Calculated properties

r²SCAN run on Y5RuIn4 in P4/mmm finished: G = 21.2 GPa, Young's modulus = 57.7 GPa, Poisson's ratio (μ) = 0.36, calculated density = 6.65 g/cm3, bulk modulus under hydrostatic loading = 69.0 GPa, universal elastic anisotropy index = 23
r²SCAN run on tetragonal Ga2Ru3Ti in P4/mmm, tetragonal finished: reflectivity at 450 nm = 52 %, reflectivity at 550 nm = 48 %, reflectivity at 633 nm = 42 %, reflectivity at 650 nm = 42 %
r²SCAN run on Pd2Ga in Pnma finished: ρ × λ (worst axis) = 22.4 ×10⁻¹⁶ Ω m²
r²SCAN run on Y2Ir3Ge5 in Ibam finished: bare intraband plasma frequency ħω_p = 2.56 eV, lowest plasmon energy = 18.75 eV, solar-weighted absorptance of an optically thick sample = 52 %, VLT (10 nm film) = 31 %, width of the hyperbolic region = 0.00 eV, average interband contribution to Im(ε) in the 800–2500 nm range = 26